Calculated properties

At the r²SCAN with HSE06 band edges level, La incorporated on the Zn sublattice in ordered Mg0.5Zn0.5O [Pmc21, No. 26] (ordered phase of the alloy) (remark: a further charge may be stable; this method missed its lab check) shows a highest stable charge state of 1 e and a lowest stable charge state q of 0.00 e.

According to HSE06, Er incorporated on the Zr sublattice in ordered Hf0.5Zr0.5O2 [P-1, No. 2] (ordered phase of the alloy) (remark: a charge may not be stable; a further charge may be stable; not checked against measurements) has a highest stable charge state of 1 e.